First-principles data

formula, case, functional, remark, result
the reaction Pt(CH2)(CH3)(CO)2* → Pt(CH3)(CO)2* + CH2* on Pt(111), -, RPBE//rev-vdW-DF2, "a bond is so stretched that an adsorbate may be little more than its pieces; a ligand is bound by another atom than usual; the barrier may be far too high, as the path may not begin at the reactant's lowest pose", "forward barrier E_a,fwd, referenced to the adsorbed reactant 0.72 eV"
the reaction Ti(N(CH3)2)2Cl2* → Ti(CH3NCH2)(N(CH3)2)Cl2* + H* on Al-terminated γ-TiAl(110) precovered with 5.8 C2H5 per nm², 1.37 nm² cell, r²SCAN+rVV10//rev-vdW-DF2, the same calculation in rev-vdW-DF2 missed its lab check on clean surfaces' barriers; the surface itself rearranges; the energy of spin polarization is rev-vdW-DF2's; may include a further rebuilding of the surface; the slab's lower magnetic state isn't used, "forward barrier E_a,fwd, referenced to the adsorbed reactant 2.08 eV; transition-state energy referenced to the vapor-phase reactant 1.49 eV"
SiH3CH3* → SiH2CH3* + H* on Co/Si-terminated CoSi(100) with 1.9 Cp/nm² preadsorbed, supercell area of 1.56 nm², rev-vdW-DF2, this method missed its lab check on clean surfaces' barriers; it may split as it lands, "forward barrier E_a,fwd, referenced to the adsorbed reactant 0.15 eV"
the reaction Al(iPr-amd)Cl2* → Al(iPr-amd)Cl* + Cl* on Al-terminated NiAl(100), "iPr-amd: N,N'-diisopropylacetamidinate", optB88-vdW//rev-vdW-DF2, the same calculation in rev-vdW-DF2 missed its lab check, "forward barrier E_a,fwd, referenced to the adsorbed reactant 0.37 eV; transition-state energy referenced to the vapor-phase reactant -2.39 eV"